DFT results

When the 180° wall between polar domains on the (21-30) plane of wurtzite ZnO (kinked IDB*, kink spacing 2½ cells, migrating by kink motion) is calculated with HSE06 on r²SCAN+rVV10 geometries (remark: not checked against measurements; small changes of the gap are unreliable), the calculated electronic band gap (of a single domain, on the supercell's k-mesh) is 2.5 eV, the calculated electronic band gap (with the walls, on the supercell's k-mesh) is 2.5 eV, the upward shift of the valence band top from its single-domain position is 0.02 eV and the conduction band minimum relative to that of a single domain is 0.03 eV.

When an unsupported 8-cation-layer (101) slab cleaved from ferroelectric o-ZrO2 (Pca21) (polar axis: c, cell area: 37 Å², HCl uptake: 1 per face per cell, face labels: as-cut polarization) is calculated with r²SCAN+rVV10 (remark: not checked against measurements; the film left that phase as it relaxed, and what it became depends on the search), the vertical distance from cation layer 1 to cation layer 2, counted from the surface with positive bound charge is 1.477 angstrom, the vertical distance from cation layer 2 to cation layer 3, counted from the surface with positive bound charge is 2.124 angstrom, the vertical distance from cation layer 3 to cation layer 4, counted from the surface with positive bound charge is 1.571 angstrom, the vertical distance from cation layer 4 to cation layer 5, counted from the surface with positive bound charge is 2.065 angstrom, the vertical distance from cation layer 5 to cation layer 6, counted from the surface with positive bound charge is 1.598 angstrom and the vertical distance from cation layer 6 to cation layer 7, counted from the surface with positive bound charge is 2.078 angstrom.

We ran LC-ωPBE-D3(BJ)/SMD//B3LYP-D4 on aqueous-phase Si–O cleavage of the borosilicate glass model SiF3–OB(OH)2 by the HF/H3O⁺ combination (explicit solvation by 3 extra waters, 1 molar etchant in preassociated form, associative channel) (remark: this method missed its lab check; the change with temperature is unreliable) and found that its log10(k_Eyring/s⁻¹) per bond at 80 °C with 1 mol/L pre-associated etchant is 3.4.

We ran harmonic transition-state theory on r²SCAN+rVV10//rev-vdW-DF2 on the reaction CH2C* → CH2* + C* on N-terminated ε-TaN(10-11) (remark: the same calculation in rev-vdW-DF2 missed its lab check on barriers) and found that its 200 °C forward rate constant, log10(k/s⁻¹) is -8.4, its 300 °C forward rate constant, log10(k/s⁻¹) is -4.7, its 400 °C forward rate constant, log10(k/s⁻¹) is -2.0 and its log10 of the reverse rate constant in s⁻¹ at 300 °C, per site at unit coverages is -2.5.

We ran rev-vdW-DF2 on TiBr3* -> TiBr2* + Br* on γ-TiAl(110) with Al termination (remark: this method missed its lab check) and found that its activation barrier relative to the adsorbed reactant is 0.35 eV.

When the reaction HfCp(NMe2)3 → C11H22HfN3* + H* (by C-H scission; HfCp(NMe2)3 = (cyclopentadienyl)tris(dimethylamido)hafnium) at a full inhibitor layer of ethanol (bound by EtOH → C2H5O* + ½ H2; 5.7 per nm²) on clean ruthenium (0001) surface (1.57 nm² surface unit cell, gas-phase pressure of 10 Pa) is calculated with transition-state theory on rev-vdW-DF2//r²SCAN+rVV10 (remark: not checked against measurements; a product has no bond to the surface, and might desorb; an unconfirmed saddle; assumes that the H is carried off; the inhibitors move aside, over an unknown barrier; with estimated vibrations), the base-10 logarithm of the per-site net rate in s⁻¹ at 150 °C, assuming no competing reactions is -20.5, the base-10 logarithm of the per-site net rate in s⁻¹ at 250 °C, assuming no competing reactions is -18.0 and the base-10 logarithm of the per-site net rate in s⁻¹ at 350 °C, assuming no competing reactions is -16.2.

When a shorted capacitor of polar (Pca21) Hf0.5Zr0.5O2 (001) between Mo(110) electrodes (8 cation planes thick, ordered alloy, bcc Mo strained to fit the film, abrupt single-domain model, polarization counted from cubic fluorite, with 1/6 O removed for each outermost cation at its top interface, polarized away from the top interface) is calculated with RPBE on r²SCAN+rVV10 geometries (remark: not checked against measurements), the Ez in the film (+z along the out-of-plane polarization) is -1.4 MV/cm.

When a Ga atom (bonded to 4 O; 3.25 Å from the defect) at an O vacancy holding two H (charge 0; as two H on metals; the missing O was bonded to 3 Ga; nearest metals Ga at 1.8 Å, Ga at 2.0 Å, Ga at 2.4 Å, Ga at 2.8 Å and Zn at 3.2 Å) in amorphous In-Ga-Zn oxide (In:Ga:Zn = 1:4:1) is calculated with r2SCAN (remark: such values missed their lab check; a learned potential made the glass; the sign means little, as η is near 1), the C_Q (e²qQ/h) of ⁷¹Ga is -23.1 MHz and the EFG tensor asymmetry is 0.91.